According to DFT (PBE), orthorhombic ordered MoGe0.5Si1.5 (space group Amm2, no. 38) (+1.6% uniaxial strain along [100]) has an average DOS within approximately ±0.2 eV of the Fermi level of 0.089 states/eV per atom. At the WC level, monoclinic TiPtSi2 (space group P21/m, no. 11) (+2.25% biaxial strain in the (001) plane, other dimensions held) shows an average DOS within approximately ±0.2 eV of the Fermi level of 0.379 states/eV per atom, a strain-induced change in total energy of 15.89 meV atom⁻¹ and a ⟨σ_∥⟩ (tension positive) of 6.787 GPa. At the DFT (PBEsol) level, GaAlNSb (space group P3m1) shows an average DOS within approximately ±0.2 eV of the Fermi level of 0.231 states/eV per atom and a Fermi-surface average of v_F of 8.938 10⁵ m/s. According to DFT (PBE), orthorhombic BaZn2 (space group Imma, no. 74) (-3% biaxial strain in the (001) plane) has an average DOS within approximately ±0.2 eV of the Fermi level of 0.642 states/eV per atom. At the DFT-LDA level, B1 columbium carbide shows an average DOS within approximately ±0.2 eV of the Fermi level of 0.357 states/eV per atom, a Fermi-surface average of v_F of 8.241 10⁵ m/s, a VRH shear modulus G of 229.1 GPa, a Hill-averaged Young's modulus of 559.5 GPa, an elastic stiffness coefficient c11 of 750.8 GPa and an elastic stiffness coefficient c12 of 125.7 GPa. Experiment gives it a shear modulus of 167 GPa (average shear modulus), a Young's modulus of 580 GPa, a C11 of 620 GPa (rock salt, single crystal) and a C12 of 200 GPa (rock salt, single crystal). At the r2SCAN meta-GGA level, monoclinic ordered PtSi0.75Ge0.25 (space group Pm, no. 6) (+3% biaxial strain in the (001) plane, other dimensions held) shows an average DOS within approximately ±0.2 eV of the Fermi level of 0.249 states/eV per atom, a strain-induced change in total energy of 30.27 meV atom⁻¹ and a ⟨σ_∥⟩ (tension positive) of 9.648 GPa. According to DFT (PBE), monoclinic ordered Sn0.5Si1.5GeC (space group Cm, no. 8) (+1% uniaxial strain along [001]) has an average DOS within approximately ±0.2 eV of the Fermi level of 0.109 states/eV per atom. According to r2SCAN meta-GGA, orthorhombic MnCoPd2 (space group Pmmm, no. 47) has an average DOS within approximately ±0.2 eV of the Fermi level of 0.705 states/eV per atom, a Fermi-surface average of v_F of 3.748 10⁵ m/s, a spin polarization around the Fermi energy of -62.28 % and a maximum local spin moment of 4.018 μB. At the DFT-LDA level, hexagonal TaNb2N3 (space group P-6m2, no. 187) shows an average DOS within approximately ±0.2 eV of the Fermi level of 0.097 states/eV per atom. According to DFT (PBE), HfNb4N5 (space group I4/mmm) (at 3 GPa) has an average DOS within approximately ±0.2 eV of the Fermi level of 0.372 states/eV per atom. According to DFT (PBEsol), hexagonal NbReSe2Te2 (space group P-6m2, no. 187) (at 3 GPa) has an average DOS within approximately ±0.2 eV of the Fermi level of 0.940 states/eV per atom. According to DFT (PBEsol), tetragonal Al2Cu (space group P4/mmm, no. 123) has an average DOS within approximately ±0.2 eV of the Fermi level of 0.299 states/eV per atom and a relative energy E_rel (reference: Fm-3m structure) of 150.0 meV atom⁻¹. According to r2SCAN meta-GGA, orthorhombic ZrHf2Si2Ge (space group Cmmm, no. 65) (at 15 GPa) has an average DOS within approximately ±0.2 eV of the Fermi level of 0.363 states/eV per atom. According to vdW-DF-cx, NiAs-type nickel monoselenide has an average DOS within approximately ±0.2 eV of the Fermi level of 0.680 states/eV per atom. According to DFT (PBEsol), hexagonal Ni4PtGe (space group P-6m2, no. 187) has an average DOS within approximately ±0.2 eV of the Fermi level of 1.322 states/eV per atom. At the DFT (PBE) level, a 2D sheet of ordered FeSe0.75Te0.25 (remark: doubtful) shows an average DOS within approximately ±0.2 eV of the Fermi level of 0.807 states/eV per atom.